Within r2SCAN, Mg substituting for Hf in a stack of monoclinic HfO₂(010) sandwiched between Mo(110) electrodes with 5.6 extra O atoms/nm² (10.6 angstrom from the electrode's outer atomic plane at interface no. 2, inside monoclinic HfO₂, bonding partners 7 O, 9.4×10¹³ per square centimetre) (remark: one site in one model) is found to have a defect charge state in electronic equilibrium with the electrode of -2 e, a number of electrons the electrode gains from the defect, from Bader analysis of -0.74, an atoms-in-molecules (AIM) net charge on the magnesium atom of 1.78 e and a nearest-neighbor distance of the Mg atom, to O of 2.010 Å.